Mo6CoIr (Pm-3, cubic) (+1.5% biaxial strain in (111), no Poisson relaxation) was studied in PW91, where its density of states within about 0.2 eV of the Fermi level equals 1.276 states/eV per atom, its spin polarisation near the Fermi level equals -10.93 % and its largest spin moment on one atom equals 1.244 μB.
B2 MgAu (Pm-3m) was studied in DFT-LDA, where its density of states within about 0.2 eV of the Fermi level equals 0.264 states/eV per atom and its mean Fermi velocity equals 13.14 10⁵ m/s.
Ti2CN (R-3m, rhombohedral) ((0001) plane strained biaxially by +3%) was studied in DFT-LDA, where its density of states within about 0.2 eV of the Fermi level equals 0.330 states/eV per atom and its mean Fermi velocity equals 5.806 10⁵ m/s.
Within DFT-LDA, MgAl (R-3m, rhombohedral) is found to have a density of states within about 0.2 eV of the Fermi level of 0.366 states/eV per atom and a mean Fermi velocity of 12.92 10⁵ m/s.
Hf2ZrTi2N5 (Cm, monoclinic) was studied in GGA-PBE, where its density of states within about 0.2 eV of the Fermi level equals 0.401 states/eV per atom.
Within WC, α-MoB2 (P6/mmm) is found to have a density of states within about 0.2 eV of the Fermi level of 0.492 states/eV per atom and a mean Fermi velocity of 6.453 10⁵ m/s.
AgIn2Sn2 (I4/mmm, tetragonal) (uniaxial strain ε = +2% along [110]) was studied in PBE+D3(BJ), where its density of states within about 0.2 eV of the Fermi level equals 0.431 states/eV per atom.
Within GGA-PBE, LiZr2NiIn (Cmmm, orthorhombic) ((001) plane strained biaxially by +0.5%) is found to have a density of states within about 0.2 eV of the Fermi level of 0.860 states/eV per atom, an energy relative to the unstrained cell of 0.190 meV/atom and a mean in-plane stress, positive in tension of 0.389 GPa.
Re2S3Se (P3m1, trigonal) was studied in LDA+SOC, where its density of states within about 0.2 eV of the Fermi level equals 0.737 states/eV per atom.
Within GGA-PBE, CuGaS2 (P3m1) (+2% biaxial strain in the (0001) plane, other dimensions held) is found to have a density of states within about 0.2 eV of the Fermi level of 0.143 states/eV per atom.
NiCu3 (R-3m) (-0.5% biaxial strain in the (0001) plane) was studied in GGA-PBE, where its density of states within about 0.2 eV of the Fermi level equals 0.530 states/eV per atom, its mean Fermi velocity equals 5.336 10⁵ m/s and its energy relative to the unstrained cell equals 0.895 meV/atom.
Zn4Bi2S (P4/mmm, tetragonal) was studied in GGA-PBEsol, where its density of states within about 0.2 eV of the Fermi level equals 0.397 states/eV per atom.